monoclinic HfO2 [P21/c], S on O's site next to Ti on Hf's site, charge -1, spin 1/2, on the O site with 3 Hf at a mean 2.08 Å, about C1 symmetry, nucleus: O with 1 Ti at 2.02 Å and 3 Hf at 2.10 to 2.20 Å, 2.02 Å from the atom with the most spin | r2SCAN on HSE06 geometries (remark: the sign means little, as η is near 1) | electric quadrupole interaction constant eQV_zz/h of O-17: 0.69 MHz